First-principles data

Task: estimate the DFT (PBEsol) result for NbIrSi (Pnma).
Answer: bulk modulus 264 GPa

Task: estimate the DFT (PBEsol) result for tetragonal Fe2AgAl3 (P4/mmm) (remark: without LO-TO splitting).
Answer: top optical phonon 345 cm-1

Task: estimate the HSE06 hybrid DFT result for tetragonal Pb3Cd3S2Te4 (P4mm).
Answer: computed band gap 0.00 eV

Q: What does WC give for monoclinic Ag2ZnAsSeS3 (Cm) (ordered Cm structure with 50% unlike-atom pairs) (remark: doubtful: it includes the strain energy of another functional's geometry)?
A: The energy of formation is -0.16 eV/atom.

Q: What does DFT (PBEsol) give for L12 AgCu3 (Pm-3m) (remark: doubtful)?
A: The mean Fermi velocity is 8.434 10⁵ m/s.

Q: What does LAK give for YAP (yttrium orthoaluminate) ((100) in-plane biaxial strain of +2%)?
A: The hole mass (harmonic mean over directions) is 1.054 m_e.

Task: estimate the DFT (PBEsol) result for orthorhombic Sc6IrCo5 (Cmmm) (uniaxially strained by +3% along [001]).
Answer: longest distance from Sc to its first shell of neighbours 3.250 Å and mean transverse strain -1.000 %

Q: What does MACE-MPA-0 (machine-learned potential) give for monoclinic Ni3S (C2/m) (shear strain of +1.8% between the [010] and [100] directions)?
A: The energy relative to the unstrained cell is 0.620 meV/atom and the shear stress is 0.920 GPa.

Q: What does MACE-MPA-0 (machine-learned potential) give for rhombohedral BaAl2ZrO6 (R32) (remark: without LO-TO splitting)?
A: The top optical phonon is 730 cm-1.

Q: What does TASK give for tetragonal Pd12AuPb3 (P4/mmm)?
A: The reflectance at 589 nm is 62.94 %, the refractive index at 589 nm is 3.212, the extinction coefficient at 589 nm is 4.114, the refractive index at 193 nm is 1.186 and the extinction coefficient at 193 nm is 1.759.

Q: What does SevenNet-0 (machine-learned potential) give for monoclinic Cd2TaN3 (C2/m)?
A: The shear modulus (Hill average) is 24.03 GPa, the Young's modulus (Hill average) is 67.29 GPa, the Poisson's ratio (Hill average) is 0.400, the longitudinal speed of sound in a polycrystal is 3.886 km/s, the transverse speed of sound in a polycrystal is 1.585 km/s and the elastic Debye temperature is 227.4 K.

Task: estimate the SCAN result for cubic ZnGa2Se4 (zinc gallium selenide) (Fd-3m).
Answer: mean electron mass 0.06 m_e

Q: What does DFT (PBEsol) give for rhombohedral Y2Zn17 (R-3m) ((0001) in-plane biaxial strain of +2.4%) (remark: doubtful: two programs disagree under PBEsol)?
A: The refractive index at 589 nm is 4.136.

Q: What does DFT (PBEsol) give for PbLa2ZrO6 (R32)?
A: The volume is 17.0 Å³/atom.

Task: estimate the r²SCAN+D3(BJ) result for ThSi2-type yttrium disilicide (I4_1/amd) ((001) in-plane biaxial strain of +3.6%) (remark: doubtful).
Answer: energy relative to the unstrained cell 4.697 meV/atom

Task: estimate the HSE06 hybrid DFT result for tetragonal perovskite strontium zirconate (under an applied pressure of 12 GPa).
Answer: computed band gap 5.51 eV

Task: estimate the DFT (PBEsol) result for tetragonal Pb2Pt2SSe3 (P4mm).
Answer: computed band gap 0.00 eV

Task: estimate the LAK result for tetragonal Sn3Ge (I-42d).
Answer: density of states within about 0.2 eV of the Fermi level 0.475 states/eV per atom

Q: What does MACE-MPA-0 (machine-learned potential) give for V2ZrCo3 (P4/mmm)?
A: The shear modulus (Hill average) is 29.76 GPa, the Young's modulus (Hill average) is 83.68 GPa, the elastic constant C11 is 160.5 GPa, the elastic constant C12 is 147.9 GPa, the elastic constant C13 is 126.9 GPa and the elastic constant C33 is 216.3 GPa.

Task: estimate the r2SCAN meta-GGA result for tetragonal ZrCdAl2 (P4/mmm) (at the lattice parameters of ZrGaAl2).
Answer: elastic Debye temperature 484.5 K

Q: What does DFT-LDA give for trigonal RbLiIrCl6 (P312)?
A: The density of states within about 0.2 eV of the Fermi level is 0.849 states/eV per atom, the spin polarisation near the Fermi level is -50.32 % and the largest spin moment on one atom is 0.489 μB.

Q: What does r2SCAN meta-GGA give for orthorhombic Sc3AsSeS (Imm2)?
A: The lattice constant a is 3.806 Å, the lattice constant b is 5.381 Å, the lattice constant c is 11.45 Å, the density is 4.545 g/cm³, the mean distance to the nearest neighbour is 2.645 Å and the shortest distance from Sc to its first shell of neighbours is 2.611 Å.

Q: What does DFT (PBEsol) give for tetragonal NbAgGe2 (P4/nmm)?
A: The lowest optical phonon at the zone centre (negative if imaginary) is 58.99 cm⁻¹.

Task: estimate the mBEEF result for cubic Rb3PoF (Pm-3m).
Answer: hole mass (harmonic mean over directions) 0.706 m_e

Task: estimate the WC result for trigonal Bi2O3 (bismuth oxide) (P31c) ((0001) in-plane biaxial strain of -3.6%).
Answer: computed smallest direct gap 1.401 eV
As measured, unstrained Bi2O3 (β, tetragonal, P-421c) has a band gap of 2.58 eV.

Task: estimate the DFT (PBEsol) result for cubic Rb2MgCdF6 (Fm-3m) (+2% equibiaxial strain in (001), other strain components zero).
Answer: computed band gap 4.85 eV

Task: estimate the r²SCAN+D3(BJ) result for Cu2Te (Cmcm) (+1% biaxial strain in the (010) plane).
Answer: longest distance from Te to its first shell of neighbours 2.543 Å and strain normal to the (010) plane -1.052 %

Q: What does DFT (PBEsol) give for cubic Ba2GaTaO6 (Fm-3m)?
A: The lowest optical phonon at the zone centre (negative if imaginary) is 126.1 cm⁻¹, the mean electronic relative permittivity is 4.889, the long-wavelength refractive index (mean over directions) is 2.211 and the birefringence (extraordinary less ordinary index) is 0.000.

Q: What does GAM give for ScTe (P63/mmc)?
A: The density of states within about 0.2 eV of the Fermi level is 0.638 states/eV per atom.

Task: estimate the vdW-DF-C09 result for Na2AgTl3S6 (C2/m) (+1.5% biaxial strain in the (001) plane).
Answer: computed smallest direct gap 0.310 eV

Q: What does r2SCAN meta-GGA give for orthorhombic FePt3B4 (Pmm2) (remark: doubtful: it includes the strain energy of another functional's geometry)?
A: The energy of formation is 0.07 eV/atom.

Task: estimate the DFT (PBEsol) result for trigonal Ta2CuCS2 (P3m1) (remark: without LO-TO splitting).
Answer: top optical phonon 667 cm-1